| Formula | System | Functional | Result |
|---|---|---|---|
| NHMe2/Mo(110) (bare surface) | intact molecule, surface coverage 0.89 nm^-2 | vdW-DF2 | shortest bond from adsorbate N to surface Mo 2.45 Å |
| (CH3)3CNH on Si-terminated Mo5Si3(110) | - | rev-vdW-DF2 | shortest N–Mo bond length between adsorbate and surface 2.17 Å; longest carbon-carbon bond length in the adsorbate 1.54 Å; C–N bond length in the adsorbate 1.51 Å |
| NHN adsorbed on Mo/N-terminated β-Mo2N(001) | - | rev-vdW-DF2 | shortest N–Mo bond length between adsorbate and surface 2.05 Å; N-N bond length of the adsorbed species 1.41 Å; N–H bond length in the adsorbate 1.03 Å |
| NH2(ads) on bare α-phase MoO3(010) | intact molecule, surface coverage 0.77 nm^-2 | r2SCAN+rVV10 | shortest bond from adsorbate N to surface Mo 2.08 Å; shortest bond from adsorbate N to surface O 1.37 Å; maximum adsorption-induced N–H bond length change -0.006 Å |